Computed values

Calculations on the (100) face of YSc4O (Cmcm, no. 63) (outermost layer YSc4O, subsurface YSc4O) with DFT-r2SCAN yield a work function of 3.18 eV.
Calculations on a V(S) center in K5AgO2S (P4/mmm, no. 123) with r2SCAN+rVV10 with HSE06 band edges (remark: further charges may be stable) yield a zero phonon line (electron capture at charge +2) of 1.72 eV, a relaxation energy (electron capture at charge +2) of 0.61 eV, a mean phonon energy (electron capture at charge +2) of 19 meV, a lower bound on the Huang Rhys factor (electron capture at charge +2) of 31.9, a classical barrier to nonradiative capture (electron capture at charge +2) of 0.50 eV and an emission peak if radiative (electron capture at charge +2) of 1.10 eV.
With r2SCAN with HSE06 band edges, we obtain for a Li(Ca) center in CaHfTi2O7 (P-1, no. 2) (Wyckoff site 2i, x = 0.0, y = 0.25, z = 0.01) a unpaired electrons (charge +2) of 1, a unpaired electrons (charge +1) of 0.00 and a unpaired electrons (charge -1) of 0.00.
Calculations on the (110) face of PtSnTe (P2_13, no. 198) (outermost layer 2 Te, subsurface Pt2SnTe, from the bulk band edges) with DFT-r2SCAN yield an electron affinity of 5.11 eV.
With DFT-HSE06, we obtain for the (001) surface of Zn5TeSe4 (I-4m2) (ending in half a plane of Zn over Se, Zn, Se, Zn and Te, from the bulk band edges) an electron affinity of 3.58 eV.
Calculations on the (010) face of CuHgInTe3 (Cm, no. 8) (outermost layer CuHgInTe3, subsurface CuHgInTe3) with r2SCAN+rVV10 yield a surface energy of 0.39 J/m2.
With r2SCAN with HSE06 band edges, we obtain for a V(S) center in BaLa2ZnS5 (I4/mcm, no. 140) (Wyck. 4c, x/a = 0, y/b = 0, z/c = 0) (remark: further charges may be stable) an emission width at 300 K (hole capture at charge +1) of 0.27 eV.
With r2SCAN with HSE06 band edges, we obtain for a Pr(Ca) center in diopside (calcium magnesium metasilicate) (under the most favorable growth conditions for the defect) a formation energy with Fermi level at valence band top (charge +1) of -4.00 eV.